DFT results

formula, space group, case, theory, result, measured
NbNF, Cmmm, -, LDA, mean density of states in a window of roughly ±0.2 eV centred on EF 0.527 states/eV per atom, -
α-quartz GeO2, P3_121, -, PBE, calculated smallest direct gap 3.291 eV, "band gap = 6.6 eV (hexagonal, quartz type)"
2H-WS2, P6_3/mmc, -, rev-vdW-DF2, theoretical density 7.633 g/cm³; average distance from each atom to its closest neighbor 2.416 Å; a-axis length 3.170 Å; lattice parameter c 12.40 Å; average S-site bond length (3 nearest neighbors) 2.416 Å, "density = 7.732 g/cm³ (tungstenite, calculated from X-ray cell), a = 3.15, c = 12.27 Å (2H)"
ordered Zr0.5Ti0.5O2, Cm, under uniaxial strain of -1.6% in the [010] direction, PET-OMAD-S (machine-learned potential), strain energy 1.890 meV/atom; stress along the uniaxial loading direction (positive for tension) -2.788 GPa, -